Within r2SCAN meta-GGA, PtHgIn (P3m1) (P3m1 ordered phase, 33% dissimilar pairs) is found to have a density of states within about 0.4 eV of the Fermi level of 0.364 states/eV per atom and an energy relative to the P3m1 order with 67% unlike pairs of -14.65 meV/atom.
Within DFT (PBEsol), SiTi3Se8 (P-4m2) (P = 1 GPa) is found to have a density of states within about 0.4 eV of the Fermi level of 0.380 states/eV per atom.
Within PBE+D3(BJ), Nb2WMoSe8 (Imm2) (-1.5% (010) biaxial strain) is found to have a density of states within about 0.4 eV of the Fermi level of 0.409 states/eV per atom, an energy relative to the unstrained cell of 6.400 meV/atom and a mean in-plane stress, positive in tension of -3.275 GPa.
Within GFN1-xTB (tight binding), PtSSe (C2) (remark: doubtful: this method may have relaxed the cell to another structure than the given one) is found to have a density of states within about 0.4 eV of the Fermi level of 0.240 states/eV per atom and an energy relative to the P3m1 order of 61.40 meV/atom.
Within AM05, HfNb5C5 (Cm) is found to have a density of states within about 0.4 eV of the Fermi level of 0.286 states/eV per atom.
Within DFT (PBEsol), TiTa2Al9 (Fmmm) (+1.5% (001) biaxial strain) is found to have a density of states within about 0.4 eV of the Fermi level of 0.270 states/eV per atom, an energy relative to the unstrained cell of 7.036 meV/atom and a mean in-plane stress, positive in tension of 4.683 GPa.
Within DFT (PBEsol), GaSc2B3Sb6 (P3m1) is found to have a density of states within about 0.4 eV of the Fermi level of 0.685 states/eV per atom.
HfVO4 (Pc) (P = 4 GPa) was studied in DFT (PBEsol), where its density of states within about 0.4 eV of the Fermi level equals 0.347 states/eV per atom, its spin polarisation near the Fermi level equals 96.92 % and its largest spin moment on one atom equals 0.983 μB.
Within PBE+D3(BJ), Ba2AuGaBr8 (P4mm) (remark: doubtful) is found to have a density of states within about 0.4 eV of the Fermi level of 0.160 states/eV per atom.
Zr4Al3C6 (P63/mmc) (uniaxial strain ∥ [0001]: -1.5%) was studied in DFT-LDA, where its density of states within about 0.4 eV of the Fermi level equals 0.095 states/eV per atom.
Within PBE+rVV10L, Pd3ZnO4 (Pm-3n) is found to have a density of states within about 0.4 eV of the Fermi level of 0.222 states/eV per atom.
Cr3MoO12 (I4mm) (on the lattice of W3MoO12) was studied in DFT (PBEsol) (remark: doubtful), where its density of states within about 0.4 eV of the Fermi level equals 0.275 states/eV per atom.
Fe3NiB4 (Pmn21) was studied in DFT (PBEsol), where its density of states within about 0.4 eV of the Fermi level equals 0.654 states/eV per atom, its spin polarisation near the Fermi level equals -51.11 % and its largest spin moment on one atom equals 1.142 μB.
Ta2WTiO8 (Pm) (same cell size and shape as V2WTiO8) was studied in revTPSS, where its density of states within about 0.4 eV of the Fermi level equals 0.448 states/eV per atom.
Within r2SCAN meta-GGA, Ni7Si4 (P-6m2) (under biaxial strain of +1% in the (0001) plane, other dimensions fixed) is found to have a density of states within about 0.4 eV of the Fermi level of 0.473 states/eV per atom.
MoSn3S8 (R-3m) (-1% biaxial strain in the (0001) plane) was studied in DFT (PBE), where its density of states within about 0.4 eV of the Fermi level equals 0.477 states/eV per atom, its energy relative to the unstrained cell equals 1.110 meV/atom and its mean in-plane stress, positive in tension equals -0.725 GPa.
Ge5S4Se6 (P-3m1) was studied in vdW-DF-C09, where its density of states within about 0.4 eV of the Fermi level equals 0.255 states/eV per atom.
CuCoS2 (P-6m2) was studied in DFT-LDA, where its density of states within about 0.4 eV of the Fermi level equals 0.809 states/eV per atom, its spin polarisation near the Fermi level equals -35.73 % and its largest spin moment on one atom equals 1.319 μB.
Within vdW-DF-cx, Ge3Ga2Te6 (R3m) is found to have a density of states within about 0.4 eV of the Fermi level of 0.312 states/eV per atom.
Within PBE+D3(BJ), Sc2TeSe (P3m1) (-0.8% (0001) biaxial strain) (remark: doubtful: the average over energy may be far from the value at the Fermi level itself, and can even change the other way) is found to have a density of states within about 0.4 eV of the Fermi level of 0.591 states/eV per atom.
Within r2SCAN meta-GGA, Nb3TaO8 (C222) is found to have a density of states within about 0.4 eV of the Fermi level of 0.185 states/eV per atom.
Mo3ReS8 (Imm2) was studied in rev-vdW-DF2, where its density of states within about 0.4 eV of the Fermi level equals 0.260 states/eV per atom.
MnFeNi2 (Pmm2) (-3.6% axial strain along [100] at fixed cross-section) was studied in SCAN (remark: doubtful: the result may owe much to the strain of another method's geometry), where its density of states within about 0.4 eV of the Fermi level equals 0.822 states/eV per atom, its spin polarisation near the Fermi level equals -11.76 % and its largest spin moment on one atom equals 2.892 μB.
Within DFT (PBE), SrTiRu6Si4 (P6/mmm) is found to have a density of states within about 0.4 eV of the Fermi level of 0.916 states/eV per atom.